According to PBEsol, MoNbTiZn(110) (P4mm) (9.2 Å slab) has an electron work function of 4.62 eV.
At the r2SCAN level, La3UAs4 (Pm-3m) shows a net magnetic moment μ of 0.36 Bohr magnetons per atom.
According to PBEsol, GeNiZr (Pnma) has a V/N of 15.2 Å³ per atom.
At the HSE12s level, Ag4RuY5(110) (P4/mmm) (9.9 Å slab) shows a DOS within ~0.2 eV of EF of 0.731 states/eV per atom.
At the MACE-MPA-0 (machine-learned potential) level, LaMnSi (P4/nmm) shows a V/N of 21.0 Å³ per atom.
At the HSE06 level, Pb at the Al position (Pb_Al) (3-fold site) in Al2C5Hf2Si2 (R3m) (1/8 substitution) shows a ΔE_sub of 6.02 eV.
At the r2SCAN level, B12Tb(001) (Fm-3m) (7.4 Å slab) shows a DOS within ~0.2 eV of EF of 0.238 states/eV per atom and a largest local spin magnetic moment μ_spin of 6.066 Bohr magnetons.
At the GW (G0W0 from PBE) level, AlGaIn3P5 (C2221) shows a calculated VBM–CBM gap of 1.79 eV.
According to r2SCAN, Ge at the Sb position (Ge_Sb) in AlIn2P2Sb (Cm) (1/5 substitution) has a unit-cell edge length a of 7.295 Å, a b lattice parameter of 12.58 Å, a c-axis lattice parameter of 4.194 Å, a mean distance between the dopant and its 4 nearest neighbours of 2.548 Å and a relative variation of the volume per atom of -1.429 %.
According to PBEsol, Ga3Ir2Pd (P4/mmm) has a V/N of 14.0 Å³ per atom.
At the BEEF-vdW level, Al3GaNi4Y8 (I4/mmm) shows a calculated VBM–CBM gap of 0.00 eV.
According to rVV10, AlGa7Se6Te2 (P3m1) has a calculated widest gap in the density of states around EF of 0.233 eV and a calculated HOMO-LUMO gap of 0.233 eV.
According to HSE06, the (110) surface of Ti3Ir (Fm-3m) (6.6 Å film) has an electron work function of 4.20 eV.
At the r²SCAN+rVV10 level, a neutral Sb monovacancy (V_Sb) (3-fold site) in Mg2Sb3Sr2 (P-1) (relative to the pure elements, supercell of 28 atoms) (remark: doubtful: it includes the strain energy of another functional's geometry) shows a defect formation enthalpy ΔHf of 3.18 eV.
At the HISS level, CoCu2Ni (R-3m) (remark: doubtful: the cells may be in different spin or electronic states, so their differences needn't come from the stated change) shows a DOS within ~0.2 eV of EF of 0.233 states/eV per atom, a spin polarization ratio near the Fermi energy of -18.07 % and a largest local spin magnetic moment μ_spin of 2.084 Bohr magnetons.
At the PBEsol+DMFT level, AsFeMn2(110) (F-43m) (4.0 Å slab) shows a largest long-lived d-shell local moment in the paramagnetic state of 3.802 Bohr magnetons and a largest instantaneous d-shell magnetic moment of 3.901 Bohr magnetons.
According to optB88-vdW, Hf at the Nb position (Hf_Nb) in Ge8NbTi3 (C222) (1/4 substitution) (remark: doubtful: it includes the strain energy of another functional's geometry) has a ΔE_sub of -0.52 eV.
At the HISS level, Ca2SnTe3 (C2/m) shows a calculated widest gap in the density of states around EF of 1.684 eV and a calculated HOMO-LUMO gap of 1.684 eV.
At the r2SCAN level, Na2CdSTe (P3m1) shows a ΔEf of -1.02 eV atom⁻¹.
At the HSE06 level, the (100) surface of SnHg3S4 (I-42m) (12.0 Å film) shows a calculated VBM–CBM gap of 1.30 eV.
According to HSE06, a slab cut parallel to the (010) plane of BiFrNa2 (around 8 Å in thickness, indices relative to the ordered structure's axes, outermost Na exchanged for K) has a VBM depth below vacuum of 1.99 eV.
According to r²SCAN+rVV10, F6NiSn2(10-10) (P-3) (20.3 Å slab) (remark: doubtful: it includes the strain energy of another functional's geometry) has a γ_surf of 0.13 J/m².
At the optB88-vdW level, CaMgSn (Pnma) shows a DOS within ~0.4 eV of EF of 0.176 states/eV per atom.
At the PBEsol level, AuPt2Sn6 (P-31m) (remark: without LO-TO splitting) shows a highest-frequency Γ mode without LO–TO splitting of 172 cm⁻¹.
At the HSE06 level, CuInSSe (P1) shows a V/N of 23.2 Å³ per atom.
At the PBEsol level, O4TaY (Pmn21) shows a calculated VBM–CBM gap of 3.14 eV. Measurements on O4TaY (phase not stated) find an optical gap of 5.0 eV (luminescence excitation spectrum).
At the r²SCAN+rVV10 level, AuNiY(001) (P21/c) (10.3 Å slab) shows an electron work function of 3.89 eV.
According to HSE06, Co11Pb3Si2 (P4/mmm) has a DOS within ~0.4 eV of EF of 0.232 states/eV per atom, a spin polarization ratio near the Fermi energy of -1.53 % and a largest local spin magnetic moment μ_spin of 2.171 Bohr magnetons.
According to DD-RSH-CAM, C at the N position (C_N) (site 1 of 4) in Al6GaN7 (Imm2) (doped with 7.14% carbon) (remark: doubtful) has a calculated widest gap in the density of states around EF of 2.205 eV.
At the GLLB-SC level, ISi2Te2 (P-1) (remark: doubtful) shows an electron effective mass of 0.76 m_e.
At the mBEEF level, a neutral O interstitial in Zr2AgIn (P4/mmm) (32-atom cell, from the pure elements) (remark: doubtful: it includes the strain energy of another functional's geometry) shows a defect formation enthalpy ΔHf of -3.56 eV.
According to r2SCAN, AuC2Ti4Zn(11-20) (P-6m2) (4.5 Å slab) has a ⟨dNN⟩ of 2.189 Å, a film thickness (nucleus to nucleus) of 3.583 Å and a minimum interatomic distance of 1.988 Å.